PrOBr(001) [P4/nmm]/BiS2(10-1) [C2/m] heterostructure by r²SCAN+rVV10 with HSE06 band edges (remark: 4f levels left out) → valence band offset of PrOBr with respect to BiS2 -1.60 eV
ZnSnP2(101) [I-42d] covered by CuInSe2(101) [I-42d], fit 2 by r²SCAN+rVV10 → ideal work of adhesion 1.13 J/m2, min. cross-interface atomic distance 2.17 Å, dipole at the interface -0.01 eV